DFT results

* α-Al₂O₃, Cu in an interstitial position (Cuᵢ), charge +3, spin 1, about S6 symmetry, nucleus: Al with 6 O at 1.80 to 2.11 Å, 2.85 Å from the atom with the most spin, mean of 6 alike: DFT-HSE06 (remark: the isotropic part lacks core polarization) smallest-magnitude principal component of A(²⁷Al) -0.98 MHz, principal ²⁷Al hyperfine coupling of second-largest magnitude -2.51 MHz, largest-magnitude principal component of A(²⁷Al) -2.78 MHz
* AlN, complex of N-site C and a N-site vacancy (C_N–V_N), charge +3, spin 1/2, about Cs symmetry, nucleus: Al with 2 N at 1.80 Å and 1 C at 1.89 Å, 1.89 Å from the atom with the most spin: DFT-HSE06 (remark: the isotropic part lacks core polarization) smallest-magnitude principal component of A(²⁷Al) -40.1 MHz, principal ²⁷Al hyperfine coupling of second-largest magnitude -41.8 MHz, largest-magnitude principal component of A(²⁷Al) -45.0 MHz